{"formula": "β-Si3N4", "sg": "P63/m", "case": "Os on Si's site, charge 0", "xc": "r2SCAN meta-GGA", "N Bader charge (mean of 2 atoms, 3.3 Å from defect centre) [e]": -2.31, "Si Bader charge (mean of 2 atoms, 3.3 Å from defect centre) [e]": 3.08, "Si Bader charge (mean of 2 atoms, 3.6 Å from defect centre) [e]": 3.08}
{"formula": "bare TiN(100)", "case": "reaction PhSH → SPh* + H* (by S-H scission, on the surface's metal atoms; PhSH = benzenethiol), 1.16 nm² cell, gas at 10 Pa", "xc": "transition-state theory on r2SCAN+rVV10", "remark": "this method missed its lab check on sticking probabilities; a structure isn't fully relaxed; with estimated vibrations", "Arrhenius activation energy of the surface reaction starting from the adsorbed state at 250 °C [eV]": 0.21, "log10(A / s⁻¹) for the reaction from the adsorbed state at 250 °C": 12.6, "common logarithm of the forward reaction rate coefficient (per second, from the adsorbed state) at 250 °C": 10.6, "base-10 logarithm of the reverse rate coefficient in s⁻¹ at 250 °C": 2.6, "log10 of the fraction of impinging molecules that react at 250 °C": 0.0}
{"formula": "fluorinated (-111) surface of monoclinic HfO2 with 18.3 F atoms per nm²", "case": "C atom (bonded to 2 O and C) of intact adsorbed acetic acid, coverage 0.76 per nm²", "xc": "PBEsol ΔSCF on r2SCAN+rVV10 geometries", "remark": "its lab check passed, but had no case like this; the surface is metastable, as it has a lower form; a bond of the surface opens; less sure, as electrons probably drifted into a level that the hole pulls down", "C 1s XPS binding energy referred to the vacuum level of the surface before adsorption and calibrated to a single measured peak [eV]": 296.12}
{"formula": "In_6 cluster adsorbed on Mo(110)", "case": "lowest form found, unreacted with the surface", "xc": "RPBE", "remark": "the same calculation in r2SCAN+rVV10 missed its lab check; a larger cell may hold a lower, longer shape", "binding energy per atom relative to isolated adatoms (positive = bound) [eV]": 0.14, "detachment energy of one atom to an isolated adatom [eV]": 0.18, "mean adsorption energy per atom relative to free atoms (positive = exothermic) [eV]": 2.71, "binding energy relative to separate adsorbed clusters of 4 and 2 atoms (positive if bound) [eV]": 0.17, "binding energy relative to separate adsorbed clusters of 3 and 3 atoms (positive if bound) [eV]": 0.25}
{"formula": "the gas-phase dissociation MoCp2Cl2⁺ → MoCpCl2 + Cp⁺", "xc": "ωB97M-V//ωB97X-D3(BJ)", "remark": "not checked against measurements", "E_diss at 0 K [eV]": 4.21}
{"formula": "free-standing single layer of 1T-PtSe2 with one adsorbed copper atom", "xc": "rev-vdW-DF2", "remark": "not checked against measurements", "binding energy of the free neutral atom to the sheet (positive if bound) [eV]": 1.80}
{"formula": "isolated system of one neutral nickel atom and one neutral germanium atom", "case": "lowest electronic state found, relative to the separate atoms", "xc": "scalar-relativistic Hartree-Fock", "remark": "not checked against measurements", "pair potential V(r) at r = 2 Å [eV]": 0.994}
{"formula": "Cl at the asymmetric 35.4° grain boundary (1 -4 1)/(-11 -4 5) (Σ27) in L12 Al3Sc", "case": "lowest arrangement found, 1.88 solute atoms per nm²", "xc": "r2SCAN + Landauer transport", "remark": "this method missed its lab check on pure metals' clean boundaries; the solute changed the boundary's structure; a lower structure may exist", "excess specific resistance relative to the clean boundary [fΩ m²]": 0.3, "area-specific resistance [fΩ m²]": 2.07, "average probability that an electron coming from the (1 -4 1) grain is reflected [%]": 54.7, "average probability that an electron coming from the (-11 -4 5) grain is reflected [%]": 53.7, "specific Landauer conductance (per unit area) [×10¹⁵ S/m²]": 0.2616}
{"formula": "yttrium and germanium co-doped monoclinic ZrO2 (P21/c) on 6.25% and 3.12% of cation sites respectively, with 1.56% of O sites vacant for charge compensation", "case": "stress-free, one quasi-random Zr29Y2GeO63 cell", "xc": "r2SCAN+rVV10", "average Born effective charge of Y [e]": 3.96, "average Born effective charge of Zr [e]": 5.26, "average Born effective charge of Ge [e]": 3.99, "average Born effective charge of O [e]": -2.61}
{"formula": "amorphous In-Ga-Zn oxide (In:Ga:Zn = 2:2:1)", "case": "Ga atom (bonded to 4 O at 1.82 to 1.89 Å) (the higher in coupling of 2 such), defect-free, quenched sample 4", "xc": "r2SCAN with semicore states", "remark": "such values missed their lab check; a learned potential made the glass", "gallium-71 quadrupolar coupling C_Q [MHz]": 27.4}
{"formula": "bare α-Al2O3(0001)", "case": "C atom (bonded to H, N and C; C-N 1.35 Å, C-C 1.40 Å) of intact adsorbed pyrrole, coverage 0.73 per nm²", "xc": "r2SCAN on r2SCAN+rVV10 geometries", "atoms-in-molecules (AIM) charge on C in the ground state [e]": 0.33, "Bader charge of C with the core hole (hole charge included) [e]": -0.74, "change in adsorbate Bader electron population from the ground state to the core-hole state (overestimates electron transfer)": 0.12}
{"formula": "the aqueous equilibrium [Ir(NH3)4(H2O)2]³⁺ + NH3 ⇌ [Ir(NH3)5(H2O)]³⁺ + H2O", "xc": "LC-ωPBE-D3(BJ)/SMD//B3LYP-D4 with no outer waters", "remark": "the same calculation in ωB97M-V/SMD missed its lab check; the method's mean absolute error on like measurements is 8.8 log units", "log10 of the association constant at 25 °C": 12.7}